GGA-PBEsol run on YCuOS (space group P4/nmm) finished: softest optical mode frequency at q = 0 (negative if unstable) = 59.39 cm^-1, average high-frequency dielectric constant = 7.461, mean κ_lat (T = 300 K) = 3.360 W/(m·K), phonon thermal conductivity perpendicular to the c-axis at room temperature = 4.443 W/(m·K), c-axis component of the lattice thermal conductivity tensor at room temperature = 1.193 W/(m·K), direction-averaged lattice contribution to the thermal conductivity at room temperature with every element isotopically pure = 3.372 W/(m·K)